First-principles data

Formula	System	Functional	Remark	Equilibrium trap charge state with the Fermi level at E_v of Si0.75Ge0.25 [e]	Charge state with the lowest formation energy for E_F at the CBM of Si0.75Ge0.25 [e]
Si vacancy with added 3 H near the interface of pseudomorphic Si0.75Ge0.25 on Si(001)	depth in Si0.75Ge0.25 = 3.4 Å, relative to interface 1	TASK	one site in one model; shallow levels aren't counted	0.00	-1
Si vacancy-3H complex in the near-interface region of SiO2 on strained Si0.75Ge0.25(001) matched to Si	depth in Si0.75Ge0.25 = 3.5 Å, relative to interface 1	HSE06 hybrid DFT	one site in one model; shallow levels aren't counted	0.00	-1